Computed values

When Tl2CdP2O7 (space group C2/c) is calculated with r2SCAN, the calculated minimum direct band gap with spin-orbit coupling is 4.34 eV. When CuNiS2 (space group I-42d) is calculated with r2SCAN, the absolute value of the nuclear quadrupole coupling constant of nickel is 1.72 MHz, the max. NQR freq. (Ni) is 0.858 MHz, the V_zz(S) is -2.40 ×10²¹ V/m², the sulfur electric field gradient (EFG) asymmetry parameter is 0.94, the absolute value of the nuclear quadrupole coupling constant of sulfur is 4.02 MHz and the max. NQR freq. (S) is 2.29 MHz. We ran r2SCAN on Pd8Cu2Se (space group Immm) and found that its CIELAB lightness L* is 81, its color coordinate a* is 0.00, its yellowness (b*) is 2 and its C* value in CIELAB color space is 2. When Sr10Al4Si6O (space group Immm) is calculated with r2SCAN, the Sr-4d N(E_F) per eV per Sr atom is 0.13, the Al-3p N(E_F) per eV per Al atom is 0.19, the Si-3p N(E_F) per eV per Si atom is 0.19 and the O-2p N(E_F) per eV per O atom is 0.008. When TlCrTeO6 (space group P-31c) is calculated with r2SCAN, the m_e* is 0.32 m_0. When antiperovskite manganese copper nitride is calculated with r2SCAN, the electronic DOS at the Fermi energy is 0.29 per eV per atom. When YSc2Cu2 (space group Cmcm) is calculated with r2SCAN, the real permittivity ε′ at 633 nm is -2.7 and the imaginary permittivity ε″ at 633 nm is 11. We ran r2SCAN on Ta2GaSb3 (space group P-4m2) and found that its enthalpy of formation is -0.14 eV atom⁻¹. When RbLi2MnCl6 (space group P1) is calculated with r2SCAN+U+rVV10, the E_hull is 79 meV per atom and the crystallographic density D_x is 2.58 g cm⁻³. When Cs2PdH4 (space group P42/mnm) is calculated with r2SCAN+rVV10, the ab-plane effective electron mass is 2.6 m_0 and the electron effective mass along the c axis is 0.59 m_0. We ran r2SCAN+rVV10 on Tl2BeSiTe4 (space group I-42m) and found that its enthalpy of formation is -0.30 eV atom⁻¹. When SrZr4Se8 (space group R-3m) is calculated with r2SCAN+rVV10 (remark: metallic, and in good metals electrons carry most of the heat), the electronic part of the thermal conductivity (WF law, r2SCAN, 300 K) is 6.7 W/m-K, the bulk/shear modulus ratio is 1.46, the v_l is 3.84 km/s, the transverse sound velocity is 2.30 km/s, the Debye-averaged speed of sound is 2.54 km/s, the Debye temperature is 250 K and the theoretical minimum κ_L is 0.51 W/m-K. We ran r2SCAN on Mg4Zn3 (space group P63/m) and found that its real permittivity ε′ at 633 nm is -37 and its imaginary permittivity ε″ at 633 nm is 27. We ran r2SCAN on CaAg2Ga (space group Pnma) and found that its unscreened Drude ħω_p is 2.92 eV, its minimum unscreened ħω_p over polarizations is 2.17 eV, its position of the lowest plasmon resonance is 9.53 eV, its Q_LSP (−ε′/ε″) at 633 nm is 0.29, its α_s (opaque sample) is 36 % and its visible light transmittance of a 10 nm film is 23 %. When C12H13NO4 (space group P-1) is calculated with r2SCAN+rVV10, the hole effective mass along the a axis is 1.4 m_0 and the hole effective mass along a direction 18° from [10−1] is 16 m_0. When MgCdIn4Se8 (space group R3m) is calculated with r2SCAN+rVV10, the E_hull is 13 meV per atom, the cohesive energy is 3.33 eV atom⁻¹ and the crystallographic density D_x is 5.62 g cm⁻³. When BaNi2Ir (space group R3m) is calculated with r2SCAN, the Ba-5d N(E_F) per eV per Ba atom is 0.075, the Ni-3d N(E_F) per eV per Ni atom is 0.98 and the Ir-5d N(E_F) per eV per Ir atom is 1.09. When Ca2NiCu3Sn4 (space group P-4m2) is calculated with r2SCAN, the first-neighbor distance r(Cu–Sn) is 2.54 Å, the first-neighbor distance r(Ni–Sn) is 2.55 Å and the first-neighbor distance r(Ca–Ni) is 3.33 Å. We ran r2SCAN on BaLaInO4 (space group P21/c) and found that its E_hull is 0.0 meV per atom, its cohesive energy is 5.64 eV atom⁻¹ and its crystallographic density D_x is 6.62 g cm⁻³. When W2MoAl (space group Ama2) is calculated with r2SCAN, the real permittivity ε′ at 633 nm is 8.1 and the imaginary permittivity ε″ at 633 nm is 31. When CaCr(PO4)2 (space group P-3) is calculated with r2SCAN+U, the V_zz(Ca) is 0.62 ×10²¹ V/m², the calcium electric field gradient (EFG) asymmetry parameter is 0.00, the absolute value of the nuclear quadrupole coupling constant of calcium is 0.609 MHz, the max. NQR freq. (Ca) is 0.131 MHz, the V_zz(Cr) is 7.91 ×10²¹ V/m² and the chromium electric field gradient (EFG) asymmetry parameter is 0.00. When Y2FeAl3 (space group P63/mmc) is calculated with r2SCAN, the Y 4d PDOS per atom integrated over occupied states is 2.2, the barycentre of the filled part of the Y 4d band referenced to the Fermi energy is -1.98 eV, the Fe 3d PDOS per atom integrated over occupied states is 6.6, the barycentre of the filled part of the Fe 3d band referenced to the Fermi energy is -2.61 eV, the Al 3p PDOS per atom integrated over occupied states is 2.4 and the barycentre of the filled part of the Al 3p band referenced to the Fermi energy is -2.84 eV. We ran r2SCAN+rVV10 on CsPuBr6 (space group R-3m) and found that its electron DOS effective mass is 5.9 m_0, its 300 K effective density of conduction-band states N_C is 3.6e+20 per cm³, its gap to the next-higher conduction band in the same spin channel is 0.22 eV, its effective mass (holes) is 1.3 m_0, its valence band DOS mass is 1.3 m_0 and its effective density of states in the valence band at room temperature is 3.6e+19 per cm³. We ran HSE06 on K4Mg3VF12 (space group Im-3m) and found that its calculated energy gap is 4.16 eV. When ScZrMo2C3 (space group Cm) is calculated with r2SCAN, the average volume per atom is 13.1 Å³/atom. We ran r2SCAN on La2HgOsO8 (space group C2/m) and found that its m_e* is 1.40 m_0. We ran r2SCAN on NiPd2B (space group Pmma) and found that its ε″ (interband, 3 eV) is 12 and its ε″ (interband, 5 eV) is 5.3. We ran r2SCAN+U on CaYFe2O6 (space group Pmn21) and found that its E_hull is 5 meV per atom and its crystallographic density D_x is 5.05 g cm⁻³. When CsK3Ag2P2 (space group Pm) is calculated with r2SCAN+rVV10, the calculated energy gap is 1.34 eV. When RhAgZn2 (space group P4/mmm) is calculated with r2SCAN, the ε″ (interband, 0.5 eV) is 39, the ε″ (interband, 0.75 eV) is 45, the ε″ (interband, 1 eV) is 29, the ε″ (interband, 1.25 eV) is 20, the ε″ (interband, 1.5 eV) is 15 and the ε″ (interband, 2 eV) is 13. When IrPt6Zn (space group C2/m) is calculated with r2SCAN, the ⟨V_Bader⟩(Ir) is 14.9 Å^3, the ⟨V_Bader⟩(Pt) is 15.8 Å^3 and the ⟨V_Bader⟩(Zn) is 9.9 Å^3. When Y3Mg3Co (space group Fd-3m) is calculated with r2SCAN, the average Y Bader charge is 1.31 e, the average Mg Bader charge is -0.48 e and the average Co Bader charge is -2.49 e.